Simulation summary

According to r2SCAN+rVV10 shifted to the HSE06 gap, BaSn3S4 (space group Cmcm) has a n_∞ of 3.05, a high-frequency dielectric constant ε_∞ of 9.29, a RI at 589 nm of 3.43, a birefringence Δn at long wavelengths of 0.634, a Δn(589 nm) of 0.498 and a direct absorption onset at α = 1 μm⁻¹ of 1.14 eV.
At the r2SCAN shifted to the HSE06 gap level, Rb2AgNp3O12 (space group R-3m) shows a n_∞ of 2.17, a high-frequency dielectric constant ε_∞ of 4.70, a RI at 589 nm of 2.33, a birefringence Δn at long wavelengths of 0.066, a Δn(589 nm) of 0.152 and a direct absorption onset at α = 1 μm⁻¹ of 2.69 eV.
According to r2SCAN shifted to the HSE06 gap with spin–orbit coupling, bismuth selenide bromide (BiSeBr) (space group Pnma) has a n_∞ of 3.05, a high-frequency dielectric constant ε_∞ of 9.27, a RI at 589 nm of 3.73, a birefringence Δn at long wavelengths of 0.319, a Δn(589 nm) of 0.645 and a direct absorption onset at α = 1 μm⁻¹ of 1.76 eV.
According to r2SCAN shifted to the HSE06 gap, HgCr2Se3S (space group Imm2) has a n_∞ of 3.21, a high-frequency dielectric constant ε_∞ of 10.3, a RI at 589 nm of 3.91, a birefringence Δn at long wavelengths of 0.011, a Δn(589 nm) of 0.135 and a direct absorption onset at α = 1 μm⁻¹ of 0.81 eV.
At the r2SCAN+rVV10 shifted to the HSE06 gap level, RbH2Cl (space group Pmmn) shows a n_∞ of 1.51, a high-frequency dielectric constant ε_∞ of 2.29, a RI at 589 nm of 1.53, a birefringence Δn at long wavelengths of 0.034, a Δn(589 nm) of 0.035 and an Abbe number (ν_d) of 50.
According to r2SCAN shifted to the HSE06 gap, NaTiO(PO4) (space group Pna21) has a n_∞ of 1.77, a high-frequency dielectric constant ε_∞ of 3.12, a RI at 589 nm of 1.80, a birefringence Δn at long wavelengths of 0.064, a Δn(589 nm) of 0.074 and an Abbe number (ν_d) of 28.
According to r2SCAN shifted to the HSE06 gap, Mn3Rh2Se8 (space group C2/m) has a n_∞ of 4.17, a high-frequency dielectric constant ε_∞ of 17.4, a RI at 589 nm of 3.57, a birefringence Δn at long wavelengths of 0.746, a Δn(589 nm) of 0.469 and a direct absorption onset at α = 1 μm⁻¹ of 0.80 eV.
At the r2SCAN+U shifted to the HSE06 gap level, Ba2CoRuO6 (space group Cm) shows a n_∞ of 2.53, a high-frequency dielectric constant ε_∞ of 6.40, a RI at 589 nm of 2.98, a birefringence Δn at long wavelengths of 0.143, a Δn(589 nm) of 0.439 and a direct absorption onset at α = 1 μm⁻¹ of 1.81 eV.